DFT results

Calculations on CuIrAl4 in Pmmn, orthorhombic (2 + 2 superlattice) with PET-OMAD-S (machine-learned potential) yield a ΔHf of -0.39 eV/atom.

Calculations on Ti2CdAu in P21/m (4 + 4 superlattice) with BLYP yield a DOS near EF (about ±0.4 eV) of 0.821 states/eV per atom.

Calculations on SnPbTe2 in P-6m2, hexagonal (2 + 2 superlattice) with PET-MAD-S 1.6 (machine-learned potential) yield an atomic volume of 34.3 Å³/atom.

With PET-OMat-S (machine-learned potential), we obtain for YbNiPtAs2 in P4/mmm (2 + 2 superlattice) (remark: doubtful: it relaxed to a cell whose proportions differ from the given one's by over 8%) an atomic volume of 17.3 Å³/atom.